Calculated properties

formula	case	theory	remark	ε(0/−) − E$_v$ [eV]	E$_c$ − ε(0/−) [eV]
zincblende Ge$_{0.5}$Si$_{0.5}$	Ga-on-Ge substitution ($\mathrm{Ga_{Ge}}$)	r2SCAN with HSE06 band edges + a hydrogenic model with r2SCAN's band mass	this method missed its lab check	0.03	1.06